{"formula": "SrMgAu", "sg": "Pnma", "xc": "DFT (r2SCAN)", "resistivity times mean free path along worst axis [×10⁻¹⁶ Ω m²]": 26.3}
{"formula": "CaNb2Rh3", "sg": "P4/mmm", "xc": "DFT (r2SCAN)", "electrons per atom (filled shells, Nb 4d)": 4.1, "band centre from the Fermi level (filled shells, Nb 4d) [eV]": -3.25, "electrons per atom (filled shells, Rh 4d)": 8.3, "band centre from the Fermi level (filled shells, Rh 4d) [eV]": -3.12}
{"formula": "Ba3Sc(CO3)F7", "sg": "Cmcm", "xc": "DFT (r2SCAN)", "electron mass (along c) [m_e]": 19}
{"formula": "Gd2Mo2C3", "sg": "C2/m", "xc": "DFT (r2SCAN)", "nearest neighbours (Mo–C) [Å]": 2.06, "nearest neighbours (Gd–C) [Å]": 2.47}